At the GGA-PBE level, ordered Y₂Al₀.₅Ga₀.₅N₃ [Cm, no. 8] shows an atomic volume of 15.6 Å^3/atom. According to GGA-PBE, a sheet of PtSSe (remark: doubtful) has a conduction band minimum below the vacuum level of 4.78 eV. According to HSE06@PBE, a 2D sheet of tin disulfide has a computed smallest valence-to-conduction band gap at the same k-point of 2.712 eV. At the GGA-PBE level, the yttrium gallium nitride YGa₂N₃ [P3̄m1, no. 164] shows a bulk modulus K of 176 GPa. According to HSE03, the lead zinc oxide PbZnO₂ [P4mm, no. 99] (on the lattice of SnZnO2) has a computed smallest valence-to-conduction band gap at the same k-point of 3.134 eV. At the DFT-LDA level, the zirconium titanium sulfide Zr₂TiS₆ [C2/m, no. 12] shows an E_form of -1.79 eV atom⁻¹. According to HSE06@PBE, In7Te10 [R32] (-2.4% biaxial strain in the (11-20) plane) has a computed electronic band gap of 1.62 eV. At the LAK level, WGeSi [I4mm] (+1.5% biaxial strain in the (001) plane) shows an atomic volume of 14.8 Å^3/atom. At the MACE-MPA-0 (machine-learned potential) level, CoAgRu2 [P6/mmm] shows a bulk modulus K of 131 GPa. According to DFT-LDA, KYInTaO6 [P4mm] has an average electron effective mass of 0.41 m₀. At the optB88-vdW level, ordered BaAl₀.₂₅Ga₀.₇₅SiH [P3m1, no. 156] (remark: doubtful: it includes the strain energy of another functional's geometry) shows an E_form of -0.56 eV atom⁻¹. According to GGA-PBE, a 2D sheet of In₆TeS₅ (+1.5% uniaxial strain along a shortest lattice vector, other dimensions held) (remark: doubtful) has a valence band maximum below the vacuum level of 6.25 eV. At the r2SCAN+SOC level, intermetallic TiWAl₆ [P4/mmm, no. 123] shows an E_form of -0.31 eV atom⁻¹. According to GGA-PBEsol, ordered In₀.₅Al₀.₅Sb [Cm, no. 8] (-1% uniaxial strain along [010]) has an electronic density of states near the Fermi level (within about 0.4 eV) of 0.517 states/eV per atom, an energy difference ΔE with respect to the unstrained lattice of 0.365 meV/atom and a uniaxial stress σ (positive in tension) of -0.441 GPa. Experiment gives SiC (3C, F-43m) a smallest direct gap of 6.0 eV (298 K). According to WC, 2H-silicon carbide [P6₃mc, no. 186] has a computed smallest valence-to-conduction band gap at the same k-point of 3.843 eV. According to GGA-PBE, TiWCo4 [F-43m] (-3% uniaxial strain along [110]) has a ρ of 10.84 g/cm^3, an average nearest-neighbor distance of 2.429 angstrom, a shortest center-to-vertex distance in the Ti coordination polyhedron of 2.687 angstrom, a largest Ti–ligand distance in the first coordination shell of 2.873 angstrom and an average lateral strain of 0.932 %. According to revPBE+D3(BJ), CsRbI8 [Pc] (remark: doubtful: it includes the strain energy of another functional's geometry) has an E_form of -1.10 eV atom⁻¹. At the GGA-PBEsol level, intermetallic LuMg₃ [Pm3̄m, no. 221] (remark: without LO-TO splitting) shows a highest phonon wavenumber at q = 0 (without LO–TO splitting) of 228 1/cm. At the PBEsol+D3(BJ) level, ordered Zn₀.₅Cd₀.₅SO₄ [Amm2, no. 38] shows an atomic volume of 11.4 Å^3/atom. According to MACE-MPA-0+D3(BJ) (machine-learned potential), SnLi₂TeO₆ [R3, no. 146] (remark: without LO-TO splitting) has a highest phonon wavenumber at q = 0 (without LO–TO splitting) of 730 1/cm. In experiments on MnSe (NiAs type, P63/mmc) at ambient pressure, a = 3.87, c = 6.3 Å (powder, 4.2 K, neutron diffraction). At the GGA-PBEsol level, manganese selenide [P6₃/mmc, no. 194] (at 16 GPa) (remark: not the ground state; doubtful) shows a length of lattice vector c of 5.837 angstrom. At the WC level, HfTiCN [R3m, no. 160] (+1.5% shear strain between [1-100] and [0001]) shows an electronic density of states near the Fermi level (within about 0.2 eV) of 0.299 states/eV per atom, an average band velocity magnitude at EF of 6.670 10⁵ m/s, an energy difference ΔE with respect to the unstrained lattice of 1.544 meV/atom and a shear stress τ of 3.047 GPa. According to rev-vdW-DF2, the lithium nickel fluoride Li₂Ni₃F₈ [R3̄m, no. 166] has a total magnetic moment per atom of 0.46 μ_B/atom. According to HSE06@PBE, a sheet of Pb3GeSe4 has a computed electronic band gap of 1.47 eV.